Computed values

Sn at the W(001)/TiN(001) coincidence interface (one solute atom per 0.80 nm², with TiN strained -0.2% and -0.2% to fit a 8:9 surface-cell match at 45° rotation) was studied in PBEsol (remark: the same calculation in r2SCAN missed its lab check; an idealized interface, with no sites tried inside the TiN), where its change in ideal work of separation per segregant atom, Rice-Wang thermodynamic model, segregant on the TiN fracture surface (negative if embrittling) equals 0.78 eV. Within r²SCAN-D4//ωB97X-D3(BJ), the exchange reaction WH₃Cl₃(g) + AlH₃(g) → WH₄Cl₂(g) + AlH₂Cl(g) (remark: not checked against measurements) is found to have an enthalpy of reaction at 298 K of -52.0 kJ mol⁻¹. the elementary step Al(C2H5)2(Cp)* -> Al(C₂H₅)₂* + (Cp)* on the Al/Rh-terminated RhAl(110) slab was studied in harmonic transition-state theory on RPBE//rev-vdW-DF2 (remark: an adsorbate's ring lies on the surface, and has nearly left its metal), where its 200 °C forward rate constant, log10(k/s⁻¹) equals 8.9, its 300 °C forward rate constant, log10(k/s⁻¹) equals 9.9 and its 400 °C forward rate constant, log10(k/s⁻¹) equals 10.6. the gas-phase dissociative ionization e⁻ + ScCp2Br → ScCp2 + Br⁺ + 2 e⁻ was studied in PBE0-D3(BJ)//ωB97X-D3(BJ) (remark: not checked against measurements), where its thermochemical threshold at 0 K equals 16.08 eV. A nearest-neighbor Mg_{Si}–Si_{C} pair in 4H-silicon carbide (kk configuration on the C and Si sublattices, M = 2 μ_B (q = +2) and 1 μ_B (q = +1), metastable structure at q = +1) was studied in HISS + one-dimensional multiphonon theory with HSE06 coupling (remark: one charge is never the lowest (negative U); it has rearranged away from the named sites; from an extrapolated curve; other routes probably dominate; such values missed their lab check badly, and real capture can be far faster), where its direct nonradiative multiphonon electron capture cross section at room temperature, initial charge state +2 equals 8.5e-20 cm². The reaction Se-Se + CH3OH → Se-OCH3 + H-Se of one molecule with one Se-Se bond in amorphous GeSe2 (at one 2.31 Å bond picked for a low product, with the attacked Se bonded to 1 Se and 1 Ge, and the leaving Se to 1 Se and 1 Ge at an angle of 108° to the bond) was studied in r²SCAN on r²SCAN+rVV10 geometries (remark: barely checked against measurements; a learned potential made the glass; probably about 0.2 eV too low, to judge by coupled cluster on molecules; the highest of 2 saddles), where its energy of the transition state with respect to the separated reactants (free molecule and glass) equals 2.34 eV and its reaction barrier measured from the molecule's most stable state beside the bond equals 2.51 eV. Within HSE06, In on Hf's site next to N on O's site in monoclinic HfO2 (P21/c) (in its lowest form at each charge) (remark: not checked against measurements) is found to have a charge-state +3 relaxation volume, Fermi level pinned to the valence band edge of 9.3 Å3 and a relaxation volume ΔV_rel of the +3 charge state, Fermi energy at the conduction band edge of 9.5 Å3. Within r²SCAN molecular dynamics, one impact of a neutral 25 eV Xe atom on uncovered TiN(100) substrate (normal impact, line of incidence missing the top N by 1.08 Å and the Ti 0.2 Å below the top by 1.12 Å, substrate at 0 K, z measured downward from the highest host atom, z < 0 above) (remark: one trajectory, not a mean) is found to have a lattice kinetic energy of the slab at time 1.3 fs of 0.00 eV, a lattice kinetic energy of the slab at time 11.6 fs of 0.00 eV, a lattice kinetic energy of the slab at time 22.3 fs of 0.00 eV, a lattice kinetic energy of the slab at time 33.1 fs of 0.05 eV, a lattice kinetic energy of the slab at time 44.4 fs of 0.67 eV and a lattice kinetic energy of the slab at time 55 fs of 3.73 eV. Ir on Ge's site in diamond-cubic Ge (Fd-3m) (charge -1, no free-carrier scattering, 1e20 defects/cm³) was studied in HSE06 (partly with r²SCAN force constants) + T-matrix and Boltzmann transport (remark: the same calculation in r2SCAN missed its lab check on dopants that give free carriers; rough, as its electronic state depends on the k-points; rough, as an atom is too loosely held to be harmonic; the force constants are rough), where its average phonon-defect scattering rate at 0.5 THz due to the mass difference only equals 0.030 ns⁻¹, its average phonon-defect scattering rate at 1 THz due to the mass difference only equals 0.70 ns⁻¹, its average phonon-defect scattering rate at 1.5 THz due to the mass difference only equals 9.3 ns⁻¹, its average phonon-defect scattering rate at 2 THz due to the mass difference only equals 66 ns⁻¹, its average phonon-defect scattering rate at 3 THz due to the mass difference only equals 23 ns⁻¹ and its average phonon-defect scattering rate at 4 THz due to the mass difference only equals 9.9 ns⁻¹. An O atom (bonded to 2 In, 1 Ga and 1 Zn; 2.65 Å from the defect) at an O vacancy (charge 0; the missing O was bonded to 1 In and 2 Ga; nearest metals Ga at 1.5 Å, Ga at 1.6 Å, In at 2.3 Å, Zn at 2.9 Å and Zn at 2.9 Å) in amorphous In-Ga-Zn oxide (In:Ga:Zn = 1:2:1) was studied in LAK on r²SCAN geometries (remark: such values missed their lab check; a learned potential made the glass), where its C_Q(¹⁷O) equals -2.91 MHz. Interstitial He in Mo3Si (Pm-3n) (under 1 bar of He, if no compound forms) was studied in RPBE on rescaled r²SCAN geometries (remark: not checked against measurements), where its log₁₀ solubility of He (He/host atomic ratio) at 100 °C equals -82.5, its log₁₀ solubility of He (He/host atomic ratio) at 400 °C equals -48.5 and its log₁₀ solubility of He (He/host atomic ratio) at 800 °C equals -32.7. Within PBEsol, B diffusion along the (21-31) twin boundary in hcp Ru (remark: the same calculation in r2SCAN missed its lab check) is found to have an energy of substitutional B relative to the lowest-energy B configuration there of 1.34 eV and a relative energy of interstitial B, referenced to the most stable B state there of 0.00 eV. Within ωB97M-V/SMD//B3LYP-D4, aqueous In-O scission with H₃PO₄ as the etching species (InF₂(H₂O)-OIn(OH)₂(H₂O) cluster for In₂O₃) (1 M etchant, 3 more waters treated explicitly, bond from the metal to the incoming group forms first) (remark: this method missed its lab check; the metal has fewer neighbors than in many solids, so may react far more easily than its film; the metal may hold too few waters; ωB97M-V's barriers on metals are below measured ones; forms with a further bridge, which can be much lower, were left out) is found to have an overall free-energy barrier ΔG‡ (25 °C, largest climb from the reactants or any earlier minimum, even an off-pathway one) of 33.6 kJ mol⁻¹ and a lg(k/s⁻¹) per bond from Eyring theory at 25 °C and c(etchant) = 1 mol/L of 6.9. Within r²SCAN+rVV10, the band of the twist of GeH2 bonded to two Ge (one mode per cell) at the reacting site after the step Ge2H6(g) → Ge2H5* + H* (at the two atoms of one dimer (bare Si and bare Ge)) on bare Si(001) slab with the (2×1) reconstruction (cell covering 2.4 square nanometres) (remark: the product may have lower forms) is found to have a harmonic vibrational wavenumber ν̃ of 611 cm^-1 and a harmonic frequency ω of the deuterated analog (D for H) of 437 cm^-1. Within LAK ΔSCF on r²SCAN geometries, the metal atom (of those within 4 Å) whose 1s level changes most at an O vacancy (charge +2) in amorphous InGaO_x (In/Ga = 2/1) (remark: not checked against measurements; a learned potential made the glass; without the cell's charged background, about 0.2 eV higher per unit of positive charge; some sites aren't minima in HSE06; some sites include a lasting rearrangement of the glass) is found to have an avg. ΔBE(Ga 2p) (14 Ga sites, vs. mean Ga BE of the defect-free film) of 0.25 eV, a Ga 2p BE shift vs. the defect-free film's Ga mean (lowest of 14 Ga sites) of -0.23 eV and a maximum ΔE_B(Ga 2p) over 14 Ga-occupied sites, referenced to the mean for Ga in the defect-free film of 0.62 eV. Within harmonic transition-state theory on RPBE//rev-vdW-DF2, the reaction SiH2Cl2* → SiH2Cl* + Cl* on Si-terminated CoSi2(111) precovered with 2.7 Me-amd per nm² (1.49 nm² cell, Me-amd: N,N'-dimethylacetamidinate) (remark: the layer has a lower arrangement that the search missed; the barrier may be too low, as DFT didn't follow the whole path; the reactant is unbound in this method, so this means little) is found to have a 200 °C forward rate constant, log10(k/s⁻¹) of 7.6, a 300 °C forward rate constant, log10(k/s⁻¹) of 8.4 and a 400 °C forward rate constant, log10(k/s⁻¹) of 8.9. Within HSE06 on r²SCAN geometries, an O atom (neighbours Ga at 1.84 Å (which has 4 O), In at 2.16 Å (4 O), In at 2.19 Å (6 O), In at 2.44 Å (6 O); 2.66 Å from the defect) at an O vacancy (charge +2; the missing O was bonded to 2 In, 1 Ga and 1 Zn; nearest metals Zn at 2.3 Å, Ga at 2.3 Å, In at 2.4 Å, In at 2.4 Å and Zn at 3.7 Å) in amorphous InGaZnO4 (cooled at 3 K/ps) (remark: such values missed their lab check; a learned potential made the glass) is found to have a C_Q(¹⁷O) of -3.07 MHz and an EFG asymmetry parameter η of 0.14. Tc on Ga's site in β-Ga2O3 (C2/m) (charge +2, spin 1, on the Ga site with 6 O at a mean 2.00 Å, about C1 symmetry, nucleus: Ga with 4 O at 1.81 to 1.91 Å, 3.41 Å from the atom with the most spin) was studied in HSE06 (remark: the isotropic part lacks core polarization), where its A_iso(⁶⁹Ga) equals 12.6 MHz and its axial hyperfine coupling constant b of ⁶⁹Ga (with A∥ = a + 2b) equals 1.68 MHz. Within r²SCAN+rVV10, the reaction Al-O + H2 → Al-H + H-O of one molecule with one Al-O bond in glassy Al₂SiO₅ (single reaction site picked for a low TS: breaking bond 1.92 Å, first shell of attacked Al 5 O, first shell of leaving O 3 Al, angles to the bond at leaving atom 124° and 127°) (remark: barely checked against measurements; a learned potential made the glass; probably about 0.2 eV too low, to judge by coupled cluster on molecules; the search is unsure in glasses with a metal) is found to have an energy of the transition state with respect to the separated reactants (free molecule and glass) of 0.65 eV and a reaction barrier measured from the molecule's most stable state beside the bond of 0.84 eV. Within HSE06 ΔSCF on r²SCAN+rVV10 geometries, an F atom (bonded to Zn of the surface) of reacted ClF3 (split into ClF2 (on O and Zn) and F (on Zn)) on hydroxylated wurtzite ZnO(0001), with 5.6 bridging OH per nm² (coverage 0.92 per nm²) (remark: not checked against measurements; the slab has an unscreened polarization field; other products may be lower) is found to have a F 1s BE shift from the 3-atom average of F bonded to Cl in gas-phase ClF₃ of -6.52 eV. Within HSE06, a V_O carrying 2 extra H atoms near the Al₂O₃/Ge(001) heterointerface (0.4 Å from the upper (001) face of Ge, interface 1, into amorphous Al₂O₃) (remark: one site in one model; the passivant doesn't stay bonded at the defect; not checked against measurements) is found to have a passivation reaction energy referenced to molecular H₂ (E_F at Ge mid-gap, negative = exothermic) of -1.19 eV. the oxidation of the Ge-Ge bond in the GeH(GeH₃)(OH)-GeH₃ cluster (a model for germanium) by H₂O₂ in the presence of HF in aqueous medium (3 extra waters included explicitly, relative to the preassociated etchant at 1 M, multistep oxidation path) was studied in ωB97M-V/SMD//B3LYP-D4 (remark: this method missed its lab check; no saddle was found, so a constrained structure stands in for it), where its Gibbs free energy of the first transition state (Ge-O bond formation and H transfer) relative to the separated reactants at 25 °C equals 61.4 kJ mol⁻¹. The reaction N-AlMe(OiPr)* + NH2 → N-Al(OiPr)(CH2)* + NH3 (hydrogen abstraction by a radical; following N-H* + AlMe2(OiPr) → N-AlMe(OiPr)* + CH4; the grafted Al is bonded to one N and one NH2 of the surface) on AlN(10-10) surface with one NH₂ bonded to each topmost Al atom and one H to each topmost N atom (calculated in a cell of 0.93 square nanometers) was studied in transition-state theory on r²SCAN+rVV10 (remark: not checked against measurements), where its decadic logarithm of the unimolecular rate constant (s⁻¹) for reaction of the adsorbed complex at 400 °C equals 11.4. Within r²SCAN on HSE06 geometries, the point defect Se_{C} in cubic diamond (carbon) (charge -1, spin 1/2, about Cs symmetry, nucleus: C with 4 C at 1.52 to 1.56 Å, 2.56 Å from the atom with the most spin) (remark: this charge is never the stable one; probably depends on the cell's size) is found to have a Voronoi atomic spin population ρ of 0.013 electrons. Nb on Hf's site near the interface of monoclinic HfO2(001) on amorphous SiO2 (site bonded to 7 O atoms, 1.0 Å on the monoclinic HfO₂ side of interface 2) was studied in HSE06 (remark: one site in one model; this method missed its lab check), where its 0/-1 CTL referenced to the VBM of amorphous SiO₂ equals 5.74 eV and its conduction band minimum of amorphous SiO₂ minus the (0/-1) charge transition level equals 1.74 eV. Within r²SCAN on HSE06 geometries, a nearest-neighbor Ca_{Al}–Zr_{Al} pair in sapphire (alumina) (charge state +2, total spin 1, approximate point group C1) is found to have a total aluminum spin population of -0.03 electrons, a total calcium spin population of 0.03 electrons, a total oxygen spin population of 2.00 electrons and a total zirconium spin population of 0.00 electrons. the loss of one H atom from adsorbed N2H4 to the Ir(111) surface, leaving NH2NH* and H*, at a CH2CHCH2 precoverage of 2.9 per nm² (surface cell area 1.03 nm²) was studied in rev-vdW-DF2 (remark: this method missed its lab check on clean surfaces' barriers; any barrier to entering the layer is left out), where its energy of the activated complex relative to the reactant in the gas phase equals -0.47 eV. Within HSE06, interstitial O near the interface of Hf0.5Zr0.5O2/SiO2 on Si(001) (3.2 Å into the amorphous Hf0.5Zr0.5O2 from interface 3, the second interface of SiO2 with Hf0.5Zr0.5O2, bonded to 1 Hf + 2 Zr at charge -2) (remark: one site in one model; shallow levels aren't counted) is found to have a charge state of lowest formation energy over the whole Si band gap of -2 e. A Si atom (bonded to 1 O at 1.66 Å and 2 C at 1.88 Å; 1.8 Å from the defect's centre; 0.9 Å into the 4H-SiC from the interface at the Si face (0001) of 4H-SiC) at a C vacancy (charge 0; 1.3 Å into the 4H-SiC from the interface at the Si face (0001) of 4H-SiC) in a stack of SiO₂ on the {0001} faces of 4H-SiC was studied in HSE06 (remark: one small model of the interface; atoms move off their sites), where its IAO atomic charge of silicon in the electronic ground state equals 1.05 e. Within RPBE on r²SCAN geometries, Os diffusion by exchange with a vacancy in hexagonal vanadium nitride (P-6m2, #187) (occupying the V lattice site, associated with a missing V atom) (remark: not checked against measurements; activation energies built on it missed their lab check) is found to have an energy barrier for migration parallel to [001] of 2.81 eV, an upper-bound activation energy for migration in three dimensions of 3.77 eV and a highest saddle-point energy for solute jumps, relative to the most stable solute–vacancy pair of 1.88 eV. Within rev-vdW-DF2, the band of the C-C stretch of CH bonded to two C and Ru (mixed with the bend of CH bonded to two C and Ru; the higher in wavenumber of 2 such; 2 modes per cell) at the reacting site after the step RuCp2 → Ru(C5H5)* + C5H5* on bare Ta(110) surface (cell covering 1.2 square nanometres) (remark: not checked against measurements; the product may have lower forms) is found to have an IR intensity per cell with the field normal to the surface of 0.8 km/mol. AlH2I adsorbed on Al/Cu-terminated θ-CuAl2(101) was studied in detailed balance with unit sticking on optB88-vdW//rev-vdW-DF2 (remark: the same calculation in rev-vdW-DF2 missed its lab check on binding energies), where its base-10 logarithm of the desorption rate constant in s⁻¹ at 200 °C equals 1.1, its base-10 logarithm of the desorption rate constant in s⁻¹ at 300 °C equals 3.9 and its base-10 logarithm of the desorption rate constant in s⁻¹ at 400 °C equals 5.8.